| compound | space group | theory | remark | formation energy [eV/atom] |
|---|---|---|---|---|
| W3MoRu2 | Cmmm, #65 | DFT (r2SCAN) | - | 0.2 |
| spinel magnesium scandium selenide | - | AM05 | - | -1.5 |
| V3PdCu | I4mm, #107 | hybrid DFT (HSE06) | doubtful: it includes the strain energy of another functional's geometry | -0.1 |
| BaSrBiBr | R-3m | MS0 | - | -1.5 |
| ZrTiTe4Br4 | C2, #5 | MACE-MPA-0+D3(BJ) (machine-learned potential) | - | -1.0 |
| BaLaI5 | C2/c, #15 | DFT-PBEsol | - | -1.9 |
| Zr2RhP | Amm2, #38 | PET-OMat-S (machine-learned potential) | - | -1.1 |
| LaZrAu2Ge2 | P-3m1, #164 | DFT (LDA) | doubtful: it includes the strain energy of another functional's geometry | -0.7 |
| Ge5SiN8 | F-43m, #216 | DFT (LDA) | doubtful: it includes the strain energy of another functional's geometry | -0.5 |
| NbTiSi2 | Amm2 | SG4 | - | -0.8 |
| Ca3SeTe2 | Immm, #71 | rev-vdW-DF2 | - | -1.9 |
| KNa2CaH5 | Immm | AM05 | - | -0.2 |
| LiIn3 | I4/mmm, #139 | AM05 | - | -0.2 |
| SnIn2GeN4 | I-42m | hybrid DFT (HSE06) | - | 0.3 |
| Zr2Pt3Al | R-3m, #166 | DFT-PBEsol | - | -1.0 |
| Mg2Y2LuIn | P-3m1, #164 | MACE-MPA-0 (machine-learned potential) | - | -0.3 |
| RbNa2AgO2 | Pnnm, #58 | SevenNet-l3i5 (machine-learned potential) | - | -1.0 |
| TiTa2Al2 | P4/mbm, #127 | SCAN | - | -0.2 |
| ZrNbMoRu | F-43m, #216 | MACE-MPA-0 (machine-learned potential) | - | -0.3 |
| PdAu2In4 | R-3m, #166 | hybrid DFT (HSE06) | - | -0.3 |
| Co2PdSi2 | P4/mbm | r2SCAN+rVV10 | - | -0.4 |
| Fr4SeS5 | Cm | r2SCAN+D3(BJ)-ATM+SOC | - | -1.0 |
| yttrium oxide bromide | R-3m, #166 | MACE-MPA-0+D3(BJ) (machine-learned potential) | - | -3.2 |
| Ti2Al | I4/mmm, #139 | PET-OMAD-S (machine-learned potential) | - | -0.3 |
| Cs2Ag2TiTe4 | C222, #21 | MS2 | doubtful: it includes the strain energy of another functional's geometry | -0.8 |
| PbSn3Se2S2 | Cmmm, #65 | DFT-PBEsol | - | -0.5 |
| ZrRuAuZn | I-4m2, #119 | SCAN | doubtful: it includes the strain energy of another functional's geometry | -0.5 |
| Ca2PtO4 | Pbam, #55 | r2SCAN+rVV10 | doubtful: it includes the strain energy of another functional's geometry | -2.3 |
| SrFe2Sb2 | P-3m1, #164 | DFT (LDA) | - | -0.1 |
| ZrTiNb2Si2 | P4mm, #99 | PET-MAD-S 1.6 (machine-learned potential) | - | -0.7 |
| LaAuZnGa2 | I-4m2, #119 | PET-OMat-S (machine-learned potential) | - | -0.6 |
| BeCdHg3S5 | R3m, #160 | DFT (LDA) | - | -0.4 |